Task: estimate the HSE06 (partly with r2SCAN force constants) + T-matrix and Boltzmann transport result for a substitutional oxygen impurity at the phosphorus site (O_P) in ZB indium monophosphide (charge -1, defect conc. 1E20 cm-3, w/o free-carrier scattering) (remark: the same calculation in r2SCAN missed its lab check on dopants that give free carriers; the defect's scattering is probably a little low; from a small supercell, whose images affect the defect strongly).
Answer: mean defect scattering rate of 0.5 THz phonons 0.092 ns⁻¹, mean defect scattering rate of 1 THz phonons 2.4 ns⁻¹, mean defect scattering rate of 1.5 THz phonons 49 ns⁻¹, mean defect scattering rate of 2 THz phonons 69 ns⁻¹ and mean defect scattering rate of 3 THz phonons 53 ns⁻¹

Task: estimate the RPBE result for a near-interface Si dangling bond backed by three O, SiO2 on Si(001) (3.1 Å into the amorphous SiO2 from interface 1, total charge 0, reaction: Si• + H2 → Si-H + H) (remark: one path at one site in one model; an end point may not be fully relaxed; the same calculation in HSE06 missed its lab check).
Answer: initial-state energy on the reaction path, measured from the bare neutral dangling bond and isolated H2 0.06 eV, apparent activation energy relative to the separated neutral dangling bond and gas-phase H2 0.62 eV and energy of the separated products relative to the separated reactants 0.46 eV

Task: estimate the transition-state theory on r2SCAN+rVV10 result for the reaction [CHO2]* + Hf(NMe2)4 → NMe2* + [CHO2]Hf(NMe2)3 (Hf(NMe2)4 = tetrakis(dimethylamido)hafnium) at a full inhibitor layer of HCOOH (bound by HCOOH + NH2* → CHO2* + NH3; 4.3 per nm²), less one molecule per cell, on amorphous Si3N4 with 4.3 NH2 and 4.3 NH per nm² (1.16 nm² cell, gas at 10 Pa) (remark: not checked against measurements; an unconfirmed saddle; its edge-sharing tetrahedra may be unusually reactive; one patch of a glass that a learned potential made; the slab has a lower form; with estimated vibrations).
Answer: log10 of the site-normalized net reaction rate in s⁻¹ at 150 °C, with competing channels neglected -5.1, log10 of the site-normalized net reaction rate in s⁻¹ at 250 °C, with competing channels neglected -5.2 and log10 of the site-normalized net reaction rate in s⁻¹ at 350 °C, with competing channels neglected -5.3

Q: What does r2SCAN-D4//ωB97X-D3(BJ) give for dissociative electron capture by gaseous PHBr to give PH⁻ and atomic bromine (remark: not checked against measurements)?
A: The thermochemical threshold at 0 K is 1.85 eV.